Compound	Symmetry	Case	Theory	Remark	Result
wolframite-type GaTaO4	P2/c	Ni substituting for Ga, 25% Ni	SCAN+rVV10	doubtful: the run may have ended in a false, metastable or unconverged electronic or spin state	net magnetic moment of the simulation cell (spin only) 3 μ_B; largest local magnetic moment (spin contribution) 1.946 μ_B
ordered CsCl0.75Br0.25	Pm-3m, no. 221	neutral cesium vacancy (next to 2 Br and 4 Cl), 32-atom cell	DFT (LDA)	doubtful	net magnetic moment of the simulation cell (spin only) 0.978 μ_B
YAg2Si2	I4/mmm, no. 139	substitutional titanium on the yttrium site, 1 in 5	DFT-PBEsol	doubtful	net magnetic moment of the simulation cell (spin only) 0.225 μ_B
BaMnPtO6	P312, no. 149	neutral platinum-on-manganese antisite, 54-atom cell	DFT (r2SCAN)	-	net magnetic moment of the simulation cell (spin only) 3 μ_B; largest local magnetic moment (spin contribution) 2.389 μ_B
sanmartinite (zinc tungsten oxide)	-	substitutional scandium on the zinc site, 25% Sc	r2SCAN+D3(BJ)-ATM	-	net magnetic moment of the simulation cell (spin only) 1 μ_B; largest local magnetic moment (spin contribution) 0.210 μ_B
CsLiCd3O4	Cm, no. 8	neutral cadmium vacancy (site 1 of 3), 27-atom cell	AM05	-	net magnetic moment of the simulation cell (spin only) 2 μ_B; largest local magnetic moment (spin contribution) 0.523 μ_B
BaSc2O4	I41/amd, no. 141	substitutional chlorine on the oxygen site, 1 in 16	DFT-PBEsol	doubtful: the moment doesn't fit the electron count, so bands are partly filled on this k-mesh	net magnetic moment of the simulation cell (spin only) 0.500 μ_B; largest local magnetic moment (spin contribution) 0.088 μ_B
In4Al2PAs5	P3m1, no. 156	neutral arsenic vacancy (site 2 of 5), 36-atom cell	hybrid DFT (HSE06)	doubtful	net magnetic moment of the simulation cell (spin only) 1 μ_B
magnesium dicarbide	P42/mnm, no. 136	substitutional rhenium on the magnesium site, 1 in 16	DFT (r2SCAN)	-	net magnetic moment of the simulation cell (spin only) 1 μ_B
SrRhF6	R-3m, no. 166	neutral fluorine interstitial, 24-atom cell	HISS	-	net magnetic moment of the simulation cell (spin only) 2 μ_B; largest local magnetic moment (spin contribution) 0.708 μ_B
InGa2AlAs4	Pmm2	neutral Ga vacancy (site 1 of 2), 32-atom cell	r2SCAN+D4	doubtful	net magnetic moment of the simulation cell (spin only) 0.032 μ_B; largest local magnetic moment (spin contribution) 0.008 μ_B
ZnAl2Te4	P-42m	In substituting for Zn, 1 in 4	hybrid DFT (HSE06)	doubtful	net magnetic moment of the simulation cell (spin only) 0.500 μ_B; largest local magnetic moment (spin contribution) 0.126 μ_B
Mg2SiO4	Fd-3m	H substituting for O, 1 in 32	r2SCAN+rVV10	-	net magnetic moment of the simulation cell (spin only) 1 μ_B; largest local magnetic moment (spin contribution) 0.046 μ_B
K3TaNb2O9	Pm, no. 6	neutral oxygen vacancy (site 7 of 9), 30-atom cell	DFT (LDA)	doubtful	net magnetic moment of the simulation cell (spin only) 0.397 μ_B; largest local magnetic moment (spin contribution) 0.080 μ_B
NaO2Br	P21/c	neutral Br vacancy, 32-atom cell	DFT-PBEsol	doubtful	net magnetic moment of the simulation cell (spin only) 0.500 μ_B; largest local magnetic moment (spin contribution) 0.163 μ_B
CrSn4Se8	R-3m, no. 166	neutral tin vacancy (site 1 of 2), 26-atom cell	hybrid DFT (HSE06)	-	net magnetic moment of the simulation cell (spin only) 6 μ_B; largest local magnetic moment (spin contribution) 3.038 μ_B
rutile tin(IV) oxide	P42/mnm, no. 136	substitutional arsenic on the oxygen site, 3.12% As	DFT (r2SCAN)	-	net magnetic moment of the simulation cell (spin only) 1 μ_B; largest local magnetic moment (spin contribution) 0.475 μ_B
Gd2O3	Ia-3	Sr substituting for Gd (site 1 of 2), 1 in 16	DFT (r2SCAN)	-	net magnetic moment of the simulation cell (spin only) 104 μ_B; largest local magnetic moment (spin contribution) 6.902 μ_B
Mn3TeO8	C2/m, no. 12	substitutional nitrogen on the oxygen site (site 1 of 3), 12.5% N	hybrid DFT (HSE06)	not the ground state	net magnetic moment of the simulation cell (spin only) 10 μ_B; largest local magnetic moment (spin contribution) 3.440 μ_B
ordered Hg0.125Zn0.875Se	Pm, no. 6	substitutional antimony on the selenium site (site 3 of 8), 1 in 16	DFT (r2SCAN)	doubtful	net magnetic moment of the simulation cell (spin only) 0.333 μ_B; largest local magnetic moment (spin contribution) 0.076 μ_B
NaMg2AlS4	I-42m, no. 121	substitutional silicon on the aluminum site, 1 in 8	DFT (r2SCAN)	-	net magnetic moment of the simulation cell (spin only) 1 μ_B; largest local magnetic moment (spin contribution) 0.258 μ_B
Al7P2As3Sb2	R3m, no. 160	substitutional silicon on the phosphorus site (site 2 of 2), 1 in 8	DFT-PBEsol	doubtful: the moment doesn't fit the electron count, so bands are partly filled on this k-mesh	net magnetic moment of the simulation cell (spin only) 0.546 μ_B; largest local magnetic moment (spin contribution) 0.043 μ_B
CdI2-type silicon(IV) sulfide	-	substitutional rhenium on the silicon site, 1 in 24	rVV10	-	net magnetic moment of the simulation cell (spin only) 3 μ_B; largest local magnetic moment (spin contribution) 1.642 μ_B
copper(II) metasilicate	Pmma, no. 51	substitutional magnesium on the silicon site, 25% Mg	rVV10	not the ground state	net magnetic moment of the simulation cell (spin only) 2 μ_B; largest local magnetic moment (spin contribution) 0.314 μ_B
VMo2CrO6	R3, no. 146	substitutional tungsten on the chromium site, 1 in 4	AM05	doubtful	net magnetic moment of the simulation cell (spin only) 0.052 μ_B; largest local magnetic moment (spin contribution) 0.017 μ_B
MnCoGe	P63/mmc	Mg substituting for Co, 1 in 12	DFT-PBEsol	doubtful	net magnetic moment of the simulation cell (spin only) 33.42 μ_B
Sn4Ge3Si5	P3m1, no. 156	substitutional arsenic on the silicon site (site 5 of 5), 1 in 15	DFT-PBEsol	doubtful	net magnetic moment of the simulation cell (spin only) 0.494 μ_B; largest local magnetic moment (spin contribution) 0.031 μ_B
dimagnesium iron hexahydride	Fm-3m, no. 225	neutral hydrogen vacancy, 36-atom cell	DFT (r2SCAN)	-	net magnetic moment of the simulation cell (spin only) 1 μ_B; largest local magnetic moment (spin contribution) 0.573 μ_B
Ag5InF8	I-4, no. 82	neutral silver vacancy (11-fold site), 28-atom cell	r2SCAN+D3(BJ)-ATM	-	net magnetic moment of the simulation cell (spin only) 1 μ_B; largest local magnetic moment (spin contribution) 0.462 μ_B
ordered Hg0.375Zn0.625S	Pm, no. 6	neutral mercury vacancy (site 1 of 3), 32-atom cell	DFT-PBEsol	doubtful: the moment doesn't fit the electron count, so bands are partly filled on this k-mesh	net magnetic moment of the simulation cell (spin only) 0.713 μ_B; largest local magnetic moment (spin contribution) 0.161 μ_B
Y2ScAlO6	R-3, no. 148	substitutional lead on the scandium site, 1 in 4	DFT (r2SCAN)	-	net magnetic moment of the simulation cell (spin only) 1 μ_B; largest local magnetic moment (spin contribution) 0.268 μ_B
tellurium(VI) oxide	R-3c, no. 167	substitutional palladium on the tellurium site, 1 in 8	r2SCAN+SOC	-	net magnetic moment of the simulation cell (spin only) 1.984 μ_B; largest local magnetic moment (spin contribution) 0.351 μ_B; largest single-atom μ_orb (magnitude) 0.101 μ_B